First-principles data

Formula & Space group & Case & Theory & Remark & Result \\
\hline
monoclinic HfO$_2$ & - & phosphorus atom occupying an oxygen lattice site, O site, CN = 3 (Hf), d$_{avg}$ = 2.08 Å, M = 0 μB (q = +5), 1 μB (q = +4), metastable at q = +4 & HISS & it has rearranged away from the named sites; one charge is never the lowest (negative U); an unsure charge correction; the host also self-traps holes; such barriers missed their lab check, and real ones can be far lower & classical hole trapping barrier from configuration-coordinate potential energy curves, defect charge +4 before capture 0.20 eV; activation barrier for capture of a hole at charge +4, Marcus model 0.32 eV \\
wurtzite GaN & P63mc & W on Ga's site, net spin 1 μB at charge +2 and 2 μB at charge +1 & DFT (r2SCAN) & such barriers missed their lab check, and real ones can be far lower & classical electron capture barrier at charge +2 from the configuration coordinate diagram 0.07 eV; Marcus-theory energy barrier to electron capture, initial charge +2 0.06 eV; activation barrier for capture of a hole at charge +1, Marcus model 0.31 eV \\